PET-OMat-S (machine-learned potential) predicts that Fe3Co4Ge2 in P-3m1 has a GH of 73.86 GPa, a Hill Young's modulus EH of 193.5 GPa, an elastic stiffness c11 of 303.6 GPa, an elastic stiffness c12 of 122.8 GPa, an elastic stiffness c13 of 91.60 GPa and an elastic stiffness c33 of 307.5 GPa.
PBEsol+D3 predicts that Rb3Li3Zn2CdS6 in F222 (remark: doubtful: it includes the strain energy of another functional's geometry) has an E_f of -1.30 eV per atom.
PBEsol gives substitutional vanadium on the zirconium site in AlB2-type ZrB2 (sublattice concentration 1/8) an average DOS within approximately ±0.4 eV of the Fermi level of 0.178 states/eV per atom.
PBEsol predicts that Pd8InSn2 in Immm has an average DOS within approximately ±0.4 eV of the Fermi level of 0.347 states/eV per atom, a GH of 48.36 GPa, a Hill Young's modulus EH of 131.6 GPa, an isotropic Poisson ratio (VRH) of 0.361, an aggregate compressional wave velocity VP of 4.486 km s⁻¹ and a polycrystalline transverse sound velocity of 2.093 km s⁻¹.
r2SCAN+rVV10 predicts that substitutional nickel on the zinc site (Ni_Zn) (next to 4 Ir and 4 Zn) in TaIrZn2 in F-43m (sublattice concentration 1/16) (remark: doubtful: the moment doesn't fit the electron count, so bands are partly filled on this k-mesh) has a total magnetic moment per cell of 1.275 μ_B and a largest atomic spin magnetic moment of 0.491 μ_B.
LAK predicts that a neutral boron interstitial (B_i) in PbBAsO5 in P31 (periodic cell with 24 atoms) has a computed widest DOS gap near the Fermi level EF of 1.274 eV and a computed ε(lowest unoccupied) − ε(highest occupied) of 1.222 eV.
r2SCAN+SOC predicts that Ba3SnN in P63/mmc has a computed bandgap of 0.00 eV.
r2SCAN gives CdZnS2 in P-4m2 a mean atomic volume of 22.3 Å3/atom.